First-principles data

La2Mg2Te5 in R-3m by r²SCAN+rVV10 → volumetric mass density 4.85 g cm⁻³, energy relative to the most stable decomposition products 119 meV per atom, E_coh 4.12 eV/atom
CsRb2As in Fm-3m, no. 225 by diffusion Monte Carlo on cohesion (with LDA's fixed nodes) → diffusion Monte Carlo cohesive energy 1.74 eV/atom
ordered AgInTe1.5S0.5 in C2, no. 5 by HSE06 → calculated lowest direct bandgap 1.06 eV
AgCu2AsS4 in I-4, no. 82 by r²SCAN → net magnetization 0.00 μ_B/atom
AgRuTaO5 in Pc by r²SCAN → formation enthalpy -1.80 eV/atom
ZnWN2 in P63mc, no. 186 by r²SCAN → bulk modulus 269 GPa
Ta6Ni7Sn7 (11-20) surface in R3, no. 146, spin-paired calculation by r²SCAN → specific surface energy 1.90 J m⁻²
Cs4Zn3CrO8 in P-4, (001) surface, no spin by r²SCAN → specific surface energy 0.31 J m⁻²
Zr4C3 in C2/m, no. 12 by r²SCAN → volumetric mass density 6.34 g cm⁻³, energy relative to the most stable decomposition products 5 meV per atom, E_coh 7.44 eV/atom, N(EF) 0.33 per eV per atom
Ti4ZnN2 in Cmcm, no. 63 by PBEsol+DMFT at 600 K with a fixed double counting, paramagnetic → DMFT bandgap Eg in the PM phase 0.0 eV, m*/m_DFT from DMFT 1.20, linear specific-heat coefficient γ (DMFT, per f.u.) 6.7 mJ/(mol K²), largest DMFT instantaneous local moment m_inst along the spin quantisation axis 1.60 Bohr magnetons, maximum single-axis long-lived local moment of the paramagnetic phase from DMFT 0.10 Bohr magnetons
KAgFeF6 in I-4, no. 82 by r²SCAN+U → bulk modulus 47 GPa
monocalcium silicate in Imma, no. 74 by HSE06 → calculated energy gap 5.99 eV
Rh2Sb2Se5 in Cm, no. 8, spin-paired calculation by r²SCAN+rVV10 → volumetric mass density 6.41 g cm⁻³, E_coh 3.67 eV/atom, N(EF) 0.33 per eV per atom
VBi3 (103) surface in Pnma, no. 62 by r²SCAN+rVV10 → specific surface energy 0.48 J m⁻²
Ti6Sn2O (112) surface in I4/mmm, no. 139 by r²SCAN → work function 3.51 eV
ScGeNbO6 in Pnc2, no. 30 by r²SCAN → net magnetization 0.00 μ_B/atom
MnGe2O4(AsO4) in P1, no. 1 by HSE06 → V/N 15.7 Å³/atom
Cu5NbO4 in P1 by r²SCAN → formation enthalpy -1.20 eV/atom
VSi17N24 in Pm, no. 6 by r²SCAN (remark: the magnetic order is undecided) → largest local moment 0.77 Bohr magnetons, magnetic polarization J 0.03 T, min(E_non-FM) − EFM 0.0 meV per magnetic atom
Sc2Ge in I4/mmm, no. 139 by r²SCAN → V/N 20.8 Å³/atom
Cu2PdGeO5 in P63/mmc by r²SCAN → V/N 11.0 Å³/atom
MnAl2Te4 in P-3m1, no. 164 by r²SCAN+rVV10 → bulk modulus 30 GPa
HfIn in Cmcm, no. 63, spin-paired calculation by r²SCAN → volumetric mass density 11.11 g cm⁻³, E_coh 4.58 eV/atom, N(EF) 0.593 per eV per atom
Ag2SiO3 in P212121 by r²SCAN → shear modulus G 19 GPa, Young's modulus 55 GPa